DFT results

We ran r2SCAN on AuRhP<sub>2</sub>O<sub>8</sub> in No. 12 and found that its volume is 11.9 Å³/atom.